Calculated properties

compound  space group  system  functional  remark  result
CO2  R-3c  at 2 GPa  HSE06+D3(BJ)  -  frequency of the lowest Γ-point optical mode (negative values denote imaginary frequencies) 36.67 1/cm
B3 In1 P2 Sb2  #35  -  DFT-PBEsol  -  frequency of the lowest Γ-point optical mode (negative values denote imaginary frequencies) -164.2 1/cm
Al2 Bi3 Ga3 Sb2  #5  +2.4% biaxial strain in the (001) plane, other dimensions held  DFT-r2SCAN  -  frequency of the lowest Γ-point optical mode (negative values denote imaginary frequencies) 55.33 1/cm
F4 O2 Os1 Rb2  #12  +1.5% shear strain between [010] and [100]  DFT-PBEsol  -  frequency of the lowest Γ-point optical mode (negative values denote imaginary frequencies) 62.65 1/cm
Ga2 Se1 Si1  #122  +1% biaxial strain in the (100) plane, other dimensions held  DFT-r2SCAN  -  frequency of the lowest Γ-point optical mode (negative values denote imaginary frequencies) 74.86 1/cm; average high-frequency dielectric constant 11.18; direction-averaged n(0) 3.343
Al2 As1 In1 P2  #156  -  DFT-PBEsol  -  frequency of the lowest Γ-point optical mode (negative values denote imaginary frequencies) 54.48 1/cm
C1 Si3  #59  -  PET-OMAD-S (machine-learned potential)  -  frequency of the lowest Γ-point optical mode (negative values denote imaginary frequencies) 154.0 1/cm
Li4CaBi2  R-3m  -  PET-OMat-S+D3(BJ) (machine-learned potential)  -  frequency of the lowest Γ-point optical mode (negative values denote imaginary frequencies) 50.45 1/cm
Al1 As1 Ga2 Sb2  #119  -1% uniaxial strain along [110]  DFT-PBEsol  -  frequency of the lowest Γ-point optical mode (negative values denote imaginary frequencies) 54.19 1/cm
Hf1 S1 Se3 Sn1  #8  -  DFT (LDA)  -  frequency of the lowest Γ-point optical mode (negative values denote imaginary frequencies) 23.11 1/cm
Hf3 Se2  #139  -  rev-vdW-DF2  -  frequency of the lowest Γ-point optical mode (negative values denote imaginary frequencies) 73.61 1/cm
SrBe2P2  I4/mmm  -  DFT-r2SCAN  -  frequency of the lowest Γ-point optical mode (negative values denote imaginary frequencies) 110.3 1/cm; mean κ_lat (T = 300 K) 7.877 W m⁻¹ K⁻¹; κ_lat ⊥ c at room temperature 9.021 W m⁻¹ K⁻¹; c-axis phonon thermal conductivity κph at room temperature 5.590 W m⁻¹ K⁻¹; mean phonon thermal conductivity κph at room temperature, excluding phonon-isotope scattering 7.895 W m⁻¹ K⁻¹
Co3 Ge1 Sr2  #166  -  DFT-HSE06  doubtful: the cell isn't fully relaxed  frequency of the lowest Γ-point optical mode (negative values denote imaginary frequencies) 43.09 1/cm
Al2 Bi3 Ga1  #31  -  DFT-r2SCAN  metallic, and in good metals electrons carry most of the heat; the lattice part leaves out scattering by electrons, so may be too high  frequency of the lowest Γ-point optical mode (negative values denote imaginary frequencies) 32.80 1/cm; mean κ_lat (T = 300 K) 17.10 W m⁻¹ K⁻¹; mean phonon thermal conductivity κph at room temperature, excluding phonon-isotope scattering 17.14 W m⁻¹ K⁻¹
Co2 Pd1 Pt5  #139  -  DFT-HSE06  -  frequency of the lowest Γ-point optical mode (negative values denote imaginary frequencies) 68.00 1/cm
Ca4 O1 S3  #31  +2.4% shear strain between [100] and [010]  DFT-PBEsol  -  frequency of the lowest Γ-point optical mode (negative values denote imaginary frequencies) 41.68 1/cm
C2 Li1 S2  #12  -  DFT-PBEsol  -  frequency of the lowest Γ-point optical mode (negative values denote imaginary frequencies) 45.44 1/cm
Hg1 Mo1 Ru1  #107  on the lattice of MoRuAu  DFT-r2SCAN  -  frequency of the lowest Γ-point optical mode (negative values denote imaginary frequencies) 151.6 1/cm
La2 P2 Pd1 Pt1  #187  +1% biaxial strain in the (0001) plane  PET-OMat-S (machine-learned potential)  -  frequency of the lowest Γ-point optical mode (negative values denote imaginary frequencies) 66.57 1/cm
Au3 P1 S4  #121  -  PET-OMAD-S (machine-learned potential)  -  frequency of the lowest Γ-point optical mode (negative values denote imaginary frequencies) -32.99 1/cm
P2 Rb4 Sn1  #166  -  HSEsol  -  frequency of the lowest Γ-point optical mode (negative values denote imaginary frequencies) -213.4 1/cm
Li2TeI6  P-31m  -  r2SCAN+D3(BJ)  -  frequency of the lowest Γ-point optical mode (negative values denote imaginary frequencies) 48.31 1/cm
F1 O1 Sb1  #33  -  r2SCAN+D3(BJ)  -  frequency of the lowest Γ-point optical mode (negative values denote imaginary frequencies) 47.12 1/cm
InGaSe2Te  Cm  -  r2SCAN+D3(BJ)  -  frequency of the lowest Γ-point optical mode (negative values denote imaginary frequencies) 15.44 1/cm
ordered Ca₂PCl₀.₅Br₀.₅  #10  on the lattice of Sr4P2ClBr  DFT-PBEsol  -  frequency of the lowest Γ-point optical mode (negative values denote imaginary frequencies) -44.73 1/cm; average high-frequency dielectric constant 5.245; direction-averaged n(0) 2.290
Ge1 Sc1 Te3  #162  on the lattice of ScSiTe3  rVV10  -  frequency of the lowest Γ-point optical mode (negative values denote imaginary frequencies) 54.80 1/cm
Cs2 F6 Li1 W1  #225  -  PET-MAD-S 1.6 (machine-learned potential)  -  frequency of the lowest Γ-point optical mode (negative values denote imaginary frequencies) -26.29 1/cm
Au2 Hf1 In1  #225  -  SevenNet-l3i5 (machine-learned potential)  -  frequency of the lowest Γ-point optical mode (negative values denote imaginary frequencies) 56.06 1/cm
Mo1 Pt2  #71  -  PET-MAD-S 1.6 (machine-learned potential)  -  frequency of the lowest Γ-point optical mode (negative values denote imaginary frequencies) 106.6 1/cm
Ba1 F1 Na1 Te1  #129  -  N12  -  frequency of the lowest Γ-point optical mode (negative values denote imaginary frequencies) 55.87 1/cm; average high-frequency dielectric constant 4.630; direction-averaged n(0) 2.152; refractive index difference ne − no -0.136
wurtzite MgTe  #186  -0.75% biaxial strain in the (0001) plane  DFT-PBEsol  -  frequency of the lowest Γ-point optical mode (negative values denote imaginary frequencies) 35.55 1/cm; mean κ_lat (T = 300 K) 7.859 W m⁻¹ K⁻¹; κ_lat ⊥ c at room temperature 7.366 W m⁻¹ K⁻¹; c-axis phonon thermal conductivity κph at room temperature 8.845 W m⁻¹ K⁻¹; mean phonon thermal conductivity κph at room temperature, excluding phonon-isotope scattering 8.076 W m⁻¹ K⁻¹
Al1 As1 B2 P2  #44  -  MACE-MPA-0 (machine-learned potential)  -  frequency of the lowest Γ-point optical mode (negative values denote imaginary frequencies) 129.4 1/cm